Simulation summary

crystal	space group	case	theory	remark	ε(0)
AgCu$_{2}$PS$_{4}$	Pmn2$_{1}$, No. 31	+0.8% biaxial strain in the (001) plane	PBEsol	doubtful	11.0
K$_{3}$CdH$_{5}$	I4/mcm, No. 140	-	r²SCAN	-	8.5
Mg$_{2}$Se$_{3}$O	P2$_{1}$, No. 4	on the lattice of Mg2S3O	PBEsol	doubtful	17.4
ordered Cs$_{0.5}$Rb$_{0.5}$GaO$_{2}$	I-4, No. 82	-	PBEsol	-	10.8